Calculated properties

CdHg2Zn2Te5(010) surface (R3m), 6.7 Å film
functional: SevenNet-0 (machine-learned potential)
E_surf: 0.15 J/m2

Hf2CuGa2(100) surface (P4/mbm), 6.3 Å film
functional: PET-OMAD-S (machine-learned potential)
E_surf: 2.01 J/m2

SrY4Rh5 (P4/mmm), (110) surface, 9.6 Å film
functional: BLYP
remark: doubtful: it includes the strain energy of another functional's geometry
E_surf: 0.91 J/m2

Zn2Sn2P3Sb (C2), bismuth replacing antimony, 1 in 4
functional: PBEsol
ΔE_sub: 0.38 eV

InSiTe3 (P-31m)
functional: HSE06+D3(BJ)
theoretical maximum bandgap in the neighbourhood of the Fermi energy: 0.978 eV
theoretical HOMO-LUMO gap: 0.978 eV

HfNb2Ir9 (P-3m1)
functional: r2SCAN
E_form: -0.75 eV atom⁻¹

Hf2Zr3Sb3 (P63/mcm), Nb substituting for Hf, 1 in 8
functional: HSE06
mean density of states in a window of roughly ±0.4 eV centred on EF: 0.660 states/eV per atom

In4PAs3(10-10) surface (R-3m), 5.7 Å film
functional: HSE06
theoretical bandgap: 0.00 eV

MgPbSSe (P2/m)
functional: PBEsol
V/N: 23.0 Å^3/atom

Y3Ni2Si2(010) surface (Immm), 4.1 Å film
functional: optPBE-vdW
work function: 3.46 eV

Li4Ti4Pt4Al3Ga (I4mm)
functional: r2SCAN
mean density of states in a window of roughly ±0.4 eV centred on EF: 0.456 states/eV per atom

Ag3InGa2Se6 (C2/m)
functional: PET-OMAD-S (machine-learned potential)
K0: 72 GPa

Y6Rh5Pd(010) surface (Cmmm), 14.4 Å film
functional: vdW-DF3-opt2
remark: doubtful: it includes the strain energy of another functional's geometry
E_surf: 1.47 J/m2

HfTiSi2O8 (Pm), erbium replacing hafnium, 1 in 4
functional: PET-OMat-S+D3(BJ) (machine-learned potential)
ΔE_sub: 2.19 eV

tetragonal perovskite KNbO3, sodium replacing potassium, 1 in 8
functional: GW (G0W0 from r2SCAN)
theoretical maximum bandgap in the neighbourhood of the Fermi energy: 2.839 eV
theoretical HOMO-LUMO gap: 2.839 eV

Ru3Co (P-6m2)
functional: r2SCAN
mean density of states in a window of roughly ±0.4 eV centred on EF: 0.856 states/eV per atom
spin polarization near the Fermi level: -12.92 %
largest local magnetic moment (spin contribution): 1.793 μB

Mg2Ga2S2Se3 (P-3m1), sheet, 1 layer
functional: r2SCAN+D3(BJ)
mh* (harmonic average over directions): 0.399 m_0

Ir3Se2Te4 (C2/m)
functional: PBEsol
V/N: 22.0 Å^3/atom

Ca3LaGe2(110) surface (Pmc21), 12.7 Å film
functional: r2SCAN
E_surf: 0.90 J/m2

Ta2NbRu (Fm-3m), neutral vacant niobium site, 32-atom cell, from the pure elements
functional: r2SCAN+SOC
E_form: 1.76 eV

CaMg14Hf (P4/mmm), neutral vacant magnesium site (site 5 of 5), 32-atom cell
functional: HISS
mean density of states in a window of roughly ±0.4 eV centred on EF: 0.456 states/eV per atom

SrCa2YSe4 (P2/m), neutral vacant yttrium site, 32-atom cell
functional: MS-B86bl
mean density of states in a window of roughly ±0.4 eV centred on EF: 0.156 states/eV per atom

VAu7Cu8 (I4/mmm), middle pair
functional: PBEsol+DMFT
largest lasting magnetic moment of any d shell in the paramagnetic regime: 2.944 μB
largest instantaneous d-shell magnetic moment: 3.223 μB

BaNbRhAs2(100) surface (I-4m2), 6.1 Å film
functional: r2SCAN+SOC
mean density of states in a window of roughly ±0.2 eV centred on EF: 0.626 states/eV per atom

SrO2(100) surface (Immm), 14.7 Å film
functional: r2SCAN
EA: 1.24 eV

δ-Pd2Al3 (P-3m1), yttrium replacing palladium, 1 in 18
functional: HSE06
mean density of states in a window of roughly ±0.4 eV centred on EF: 0.205 states/eV per atom

ZrTeS4 (C2/m), atomically thin sheet, 2 layers
functional: HSE06+D3
EA: 4.57 eV

Sc2Ni4GaGe3 (P-4m2), cadmium replacing gallium, 1 in 4
functional: r2SCAN
cell length a: 3.874 Å
lattice constant c: 9.927 Å
average of the 4 shortest interatomic distances from the doping site: 2.518 Å
volumetric strain based on volume per atom: 1.161 %

Hf5TiC3N3 (P3m1), neutral vacant nitrogen site (site 3 of 3), 36-atom cell
functional: HSE06
mean density of states in a window of roughly ±0.4 eV centred on EF: 0.211 states/eV per atom

PbSnS2 (P21/c), atomically thin sheet, 2 layers
functional: r2SCAN+rVV10
EA: 2.98 eV

cubic InAs (F-43m), neutral vacant indium site, 32-atom cell
functional: r2SCAN
remark: doubtful: the moment doesn't fit the electron count, so bands are partly filled on this k-mesh
theoretical maximum bandgap in the neighbourhood of the Fermi energy: 0.204 eV
theoretical HOMO-LUMO gap: 0.000 eV
experiment: undoped InAs (zinc blende, F-43m): band gap 0.36 eV

La3Cu4Al4 (I-42m), zinc replacing copper, 1 in 12
functional: PBEsol
ΔE_sub: -0.11 eV